Calculated properties

Q: What does RPBE on rescaled r²SCAN geometries give for a free-standing 0.57 nm diameter [110] nanowire of TiN (Fm-3m) (8 atoms per repeat, as Ti4N4)?
A: The maximum atomic magnetic moment is 0.60 Bohr magnetons, the lowest site magnetic moment (largest moment taken as positive) is -0.60 Bohr magnetons and the Σμ_i over all atoms in the 8-atom cell is 0.00 Bohr magnetons.

Task: estimate the r2SCAN meta-GGA result for a free-standing 2.32 nm thick (110) film of RuAl (Pm-3m) (11 atomic layers) (remark: magnetic here, unlike the bulk, perhaps spuriously; functionals differ widely on its moments).
Answer: maximum atomic magnetic moment 0.32 Bohr magnetons, lowest site magnetic moment (largest moment taken as positive) -0.03 Bohr magnetons and Σμ_i over all atoms in the 22-atom cell 0.64 Bohr magnetons

Task: estimate the r²SCAN on rescaled PBEsol geometries result for a freestanding 0.46-nm-diameter nanowire oriented along the [110] direction of platinum (Pt) (Fm-3m, cubic) (3 atoms in one repeat length) (remark: functionals differ widely on its moments; its moments gain little, and may vanish with more k-points; another spin state competes).
Answer: maximum atomic magnetic moment 0.75 Bohr magnetons, lowest site magnetic moment (largest moment taken as positive) 0.56 Bohr magnetons and Σμ_i over all atoms in the 3-atom cell 2.06 Bohr magnetons

Q: What does r2SCAN meta-GGA give for a free-standing 0.44 nm thick (100) film of Ru2Si (Pnma) (10 atomic layers, both faces Ru-terminated and cut 0.18 Å above the next Si layer) (remark: magnetic here, unlike the bulk, perhaps spuriously; functionals differ widely on its moments; a lower magnetic state may have been missed)?
A: The maximum atomic magnetic moment is 0.38 Bohr magnetons, the lowest site magnetic moment (largest moment taken as positive) is -0.02 Bohr magnetons and the Σμ_i over all atoms in the 10-atom cell is 1.62 Bohr magnetons.

Task: estimate the r²SCAN on rescaled PBEsol geometries result for an unsupported 1.27-nm-thick nanosheet with (100) faces, made of cobalt aluminide (CoAl) (Pm-3m, cubic) (9 atomic planes, top and bottom surfaces terminated by aluminum).
Answer: maximum atomic magnetic moment 0.74 Bohr magnetons, lowest site magnetic moment (largest moment taken as positive) -0.01 Bohr magnetons and Σμ_i over all atoms in the 9-atom cell 1.91 Bohr magnetons

Q: What does RPBE on rescaled r²SCAN geometries give for a freestanding 0.64-nm-diameter nanowire oriented along the [0001] direction of osmium (Os) (P63/mmc, hexagonal) (10 atoms in one repeat length) (remark: functionals differ widely on its moments)?
A: The maximum atomic magnetic moment is 0.30 Bohr magnetons, the lowest site magnetic moment (largest moment taken as positive) is -0.30 Bohr magnetons and the Σμ_i over all atoms in the 10-atom cell is 0.00 Bohr magnetons.

Task: estimate the RPBE on rescaled r²SCAN geometries result for an unsupported 1.1-nm-thick nanosheet with (100) faces, made of cobalt monosilicide (CoSi) (P213, cubic) (20 atomic planes, top and bottom both Co/Si-terminated, each 0.87 Å from the next Co/Si layer inward as cut, ordered overlayer of 5.2 F adatoms per nm² on the upper surface) (remark: functionals differ widely on its moments).
Answer: maximum atomic magnetic moment 0.27 Bohr magnetons, lowest site magnetic moment (largest moment taken as positive) -0.07 Bohr magnetons and Σμ_i over all atoms in the 21-atom cell 0.38 Bohr magnetons

Q: What does r2SCAN meta-GGA give for (111) cleavage through a layer of substitutional V on Cu sites in copper (Cu) (Fm-3m, cubic) (V areal density 4.52 nm⁻², i.e. 1 per 4 in-plane primitive cells, uncharged cell, interlayer spacing 2.06 Å at the cut)?
A: The maximum local magnetic moment at a rigid opening of 2.2 Å is 2.13 Bohr magnetons and the maximum local magnetic moment at large rigid separation is 2.19 Bohr magnetons.

Task: estimate the r²SCAN on rescaled PBEsol geometries result for an unsupported 0.52-nm-thick nanosheet with (100) faces, made of cobalt (Co) (Fm-3m, cubic) (3-atomic-layer-thick film).
Answer: maximum atomic magnetic moment 1.99 Bohr magnetons, lowest site magnetic moment (largest moment taken as positive) 1.79 Bohr magnetons and Σμ_i over all atoms in the 3-atom cell 5.77 Bohr magnetons

Task: estimate the r2SCAN meta-GGA result for a freestanding 1.28-nm-diameter nanowire oriented along the [110] direction of tungsten (W) (Im-3m, cubic) (36 atoms in one repeat length) (remark: magnetic here, unlike the bulk, perhaps spuriously).
Answer: maximum atomic magnetic moment 0.10 Bohr magnetons, lowest site magnetic moment (largest moment taken as positive) -0.02 Bohr magnetons and Σμ_i over all atoms in the 36-atom cell 0.76 Bohr magnetons

Task: estimate the r2SCAN meta-GGA result for cleavage fracture on (100) planes in tantalum mononitride (TaN) (Fm-3m, cubic) (interlayer spacing 2.20 Å at the cut, mixed Ta/N termination on both faces) (remark: in r2SCAN the structure is unstable, or nearly so, even before it's strained; r2SCAN probably overstates the clean faces' magnetism).
Answer: maximum local magnetic moment at large rigid separation 0.14 Bohr magnetons

Task: estimate the r2SCAN meta-GGA result for (111) cleavage with H occupying interstitial sites on the fracture plane in rhodium metal (Rh) (Fm-3m, cubic) (H areal density 4.0 nm⁻², i.e. 1 per 4 in-plane primitive cells, uncharged cell, interlayer spacing 2.19 Å at the cut).
Answer: maximum local magnetic moment at a rigid opening of 2.2 Å 0.48 Bohr magnetons and maximum local magnetic moment at large rigid separation 0.46 Bohr magnetons

Task: estimate the r2SCAN meta-GGA result for (111) cleavage through a layer of substitutional P on Si sites in silicon (Si) (Fd-3m, cubic) (P areal density 1.95 nm⁻², i.e. 1 per 4 in-plane primitive cells, uncharged cell, interlayer spacing 2.36 Å at the cut).
Answer: maximum local magnetic moment at a rigid opening of 0.65 Å 0.11 Bohr magnetons, maximum local magnetic moment at a rigid opening of 0.9 Å 0.19 Bohr magnetons, maximum local magnetic moment at a rigid opening of 1.4 Å 0.23 Bohr magnetons, maximum local magnetic moment at a rigid opening of 2.2 Å 0.26 Bohr magnetons and maximum local magnetic moment at large rigid separation 0.26 Bohr magnetons

Task: estimate the DFT (PBEsol) result for cleavage fracture on (100) planes in iron (Fe) (Im-3m, cubic) (interlayer spacing 1.39 Å at the cleavage plane).
Answer: maximum local magnetic moment at a rigid opening of 1.4 Å 2.78 Bohr magnetons, maximum local magnetic moment at a rigid opening of 1.9 Å 2.87 Bohr magnetons, maximum local magnetic moment at a rigid opening of 2.6 Å 2.89 Bohr magnetons, maximum local magnetic moment at a rigid opening of 3.6 Å 2.88 Bohr magnetons and maximum local magnetic moment at large rigid separation 2.87 Bohr magnetons

Task: estimate the RPBE on rescaled r²SCAN geometries result for a free-standing 1.8 nm thick (112) film of TaAs (I41md) (16 atomic layers, unlike faces with the top one Ta-terminated) (remark: functionals differ widely on its moments).
Answer: maximum atomic magnetic moment 0.47 Bohr magnetons, lowest site magnetic moment (largest moment taken as positive) -0.01 Bohr magnetons and Σμ_i over all atoms in the 32-atom cell 1.08 Bohr magnetons

Q: What does RPBE on rescaled r²SCAN geometries give for a freestanding 0.57-nm-diameter nanowire oriented along the [111] direction of iridium (Ir) (Fm-3m, cubic) (12 atoms in one repeat length) (remark: functionals differ widely on its moments)?
A: The maximum atomic magnetic moment is 0.32 Bohr magnetons, the lowest site magnetic moment (largest moment taken as positive) is -0.32 Bohr magnetons and the Σμ_i over all atoms in the 12-atom cell is 0.58 Bohr magnetons.